| Formula | Space group | System | Method | Result |
|---|---|---|---|---|
| Si2 Ti1 | Fddd | randomly located titanium vacancy defects (V_Ti), c = 6.2/100 per lattice site, or 19% relative to Ti sites only | DFT (PBEsol) | smallest nearest-neighbour separation between titanium atoms 3.03 Å; d_min(Ti–Si) 2.46 Å; smallest nearest-neighbour separation between silicon atoms 2.42 Å |
| Al1 Ti1 | P4/mmm | random substitution of titanium by aluminum, c = 5.9/100 per lattice site, or 12% relative to Ti sites only | DFT (PBEsol) | smallest nearest-neighbour separation between titanium atoms 2.74 Å; d_min(Ti–Al) 2.68 Å; smallest nearest-neighbour separation between aluminum atoms 2.71 Å |
| Al3 Ti1 | I4/mmm | randomly located aluminum vacancy defects (V_Al), D0₂₂-type, defect concentration 4% on the aluminum sublattice, 3.1 per 100 sites overall | DFT (PBEsol) | smallest nearest-neighbour separation between titanium atoms 3.75 Å; d_min(Ti–Al) 2.66 Å; smallest nearest-neighbour separation between aluminum atoms 2.67 Å |